DFT results

[ωB97X-D3(BJ)] gaseous SeO(OH)⁻, singlet, anion of: hydroxooxoselenium: zero-point energy = 0.425 eV